Calculated properties

TiPd3Zn2 (P2/m) by r²SCAN (remark: the magnetic order is undecided) → maximum atomic magnetic moment μ_max 0.28 Bohr magnetons, saturation magnetization 0.00 T, magnitude of the spin polarization at the Fermi level 0.00 %, energy of the lowest non-ferromagnetic order relative to the ferromagnetic state -3 meV per magnetic atom
KNaCu2TeS (Pmmn), Ni on Cu's site by the study of a defect (r2SCAN, against HSE06's band edges) → defect formation energy at mid-gap under the most favorable growth conditions 0.84 eV
orthorhombic Co2Rh(311) (Cmcm, #63) by r²SCAN → surface energy 2.26 J/m²
hexagonal Pt4Ag3Au5 (P-62m, #189) by GGA-PBEsol → computed band-gap energy 0.00 eV
monoclinic Lu5Pd4Zr10N20(001) (C2/m, #12) by r²SCAN → surface energy 1.34 J/m²
Ta2MoO6 (P2/m) by r2SCAN+U → D_calc 8.59 g/cc
tetragonal Nb3VO10 (P-4, #81) by HSE → computed band-gap energy 3.53 eV
CaScHf3N5 (C2/m) by GGA-PBEsol → E_form -1.87 eV per atom
cubic LiCu4Sb (F-43m, #216) by r²SCAN → D_calc 7.60 g/cc, formation energy ΔEcp relative to the most competing phases 61 meV per atom, cohesive energy of the solid 3.40 eV per atom, N(EF) 0.08 per eV per atom
trigonal BiAl3Te6 (P-31c, #163), vacancy on the Te sublattice by the study of a defect in HSE06 (with r2SCAN's lattice and size correction) → depth of the defect donor level from the conduction band edge (HSE06 hybrid functional) 1.61 eV, EA − E_VBM of the defect (HSE06) 1.91 eV, HSE06 energy separation between the deepest defect level and the nearest band edge 0.89 eV
Cu3Sc2InO6 (P63/mcm) by r²SCAN → E_form -2.15 eV per atom
BaAs2O6 (P-31m) by r²SCAN → E_form -1.91 eV per atom
Ta6Au2C3 (R-3m) by r²SCAN → E_form -0.54 eV per atom
tetragonal Ni15CuSb4 (P4/mmm, #123) by r²SCAN → D_calc 9.74 g/cc, formation energy ΔEcp relative to the most competing phases 35 meV per atom, cohesive energy of the solid 4.26 eV per atom, N(EF) 0.52 per eV per atom
MgZrO3 (R3c) by r²SCAN → D_calc 4.73 g/cc, cohesive energy of the solid 6.57 eV per atom
tetragonal Cs2LiW2NSe6 (P-42_1m, #113) by r2SCAN+rVV10 → total magnetic moment per atom 0.00 μB/atom
tetragonal KSn2I4Br (I4/mcm, #140) by DD-RSH-CAM with spin-orbit coupling → computed band-gap energy 2.92 eV
antiperovskite La3SnN by GGA-PBEsol → modulus of rigidity 46 GPa, elastic modulus (E) 115 GPa
KSbF6 (P42/mcm), (102) surface by r²SCAN → surface energy 0.13 J/m²
hexagonal RaSnO3 (P6_3/mmc, #194) by r²SCAN → V/N 15.1 Å³ per atom
tetragonal Li4Ca2Cu6As4S13(211) (I-42m, #121) by r²SCAN (remark: may be polar) → surface energy 0.44 J/m²
tetragonal ScZr2Te2 (I4/mmm, #139) by r2SCAN+rVV10 → E_form -0.81 eV per atom
orthorhombic KLiTa4Te3 (Cmcm, #63) by r²SCAN → E_form -0.58 eV per atom
β-lithium boronitride, neutral vacancy on the B sublattice, B-rich growth conditions by r²SCAN → formation energy 5.13 eV
cubic Ga7As5Se3 (P2_13, #198) by r2SCAN+rVV10 → E_form -0.51 eV per atom
monoclinic La2GaN3 (C2/c, #15) by evGW0 → computed band-gap energy 2.80 eV
NaBi7Cu7RuO8Se8 (Pm) by HSEsol → V/N 17.1 Å³ per atom
Mg2TiGeO6 (R3), interstitial F by the study of a defect (r2SCAN, against HSE06's band edges) → defect formation energy at mid-gap under the most favorable growth conditions 3.67 eV, fluorine interstitial defect formation energy relative to the pure element, with the Fermi level at midgap 0.47 eV
Pd3Al4 (Cmmm) by r²SCAN → total magnetic moment per atom 0.00 μB/atom
orthorhombic LaNiSi2(101) (Cmcm, #63), ISPIN = 1 by r²SCAN → surface energy 1.45 J/m²
tetragonal Ni2Pd4Pt3 (I4/mmm, #139) by r²SCAN → D_calc 14.68 g/cc, formation energy ΔEcp relative to the most competing phases 6 meV per atom, cohesive energy of the solid 4.83 eV per atom, N(EF) 1.04 per eV per atom
Cs12Ag5BiCuV5Te24 (F222) by r2SCAN+rVV10 → bulk modulus B0 16 GPa